First-principles data

* Sr₃ONF (Pnma): a calculation of effective masses (r2SCAN on HSE06's structure, without spin-orbit coupling) lightest principal electron mass 0.52 m_0, m*_e along the heaviest axis 0.69 m_0, electron effective mass for density of states calculations 1.10 m_0, energy of the next band above the CBM at the same k-point, relative to the CBM 0.02 eV, minimum energy separation to the next conduction band for states near the CBM 0.00 eV, abs(E_c↑ − E_c↓) 0.00 eV